First-principles data

Hf6PtAl2 (P-62m) was studied in HSE06, where its density of states within about 0.4 eV of the Fermi level equals 0.593 states/eV per atom.